Computed values

* MnTeS in P3m1: r2SCAN+rVV10 layer thickness between outermost atomic planes 2.92 angstrom, single-layer strain on separation from the parent crystal -2.0 %, interlayer distance in the bulk crystal 5.77 angstrom, shortest interlayer contact 3.60 angstrom
* Cd(H2PO2)2 in C2/c: r2SCAN+rVV10 layer thickness between outermost atomic planes 6.48 angstrom, interlayer distance in the bulk crystal 7.36 angstrom, shortest interlayer contact 2.35 angstrom